Calculated properties

Formula & Functional & Conduction-band offset (In0.1875Al0.1875Ga0.625N minus Al0.125Ga0.875N) [eV] & Theoretical E_g(Al0.125Ga0.875N) [eV] & Theoretical E_g(In0.1875Al0.1875Ga0.625N) [eV] \\
\hline
Al0.125Ga0.875N/In0.1875Al0.1875Ga0.625N heterojunction, pseudomorphic on ZnO(0001) & HSE06+SOC & -0.353 & 3.247 & 2.846 \\